Formula; Method; Remark; Energy of substitutional Mn relative to the lowest-energy Mn configuration there [eV]; Energy of substitutional Mn paired with an Ru-site vacancy, relative to the lowest-energy Mn state there [eV]
Mn diffusion in bulk Ru; DFT-r2SCAN; this method missed its lab check; 0.00; 2.76